r²SCAN run on beryllium-doped GaAs containing 20 mol% GaP, with a dopant concentration of 10^18.55 cm⁻³, after growth in 10^−1 bar of hydrogen at 1000 °C and anion share 0.57 followed by annealing at 550 °C finished: log₁₀ of the hole density in cm⁻³ = 18.55, acceptor level measured from the valence-band edge = 0.0240 eV, log10 of the compensating charge density in e/cm³ = 14.02, supersaturation (μ − μ_sat) = -1.13 eV
optB86b-vdW run on LuOCl (R-3m) finished: V/N = 18.3 A^3/atom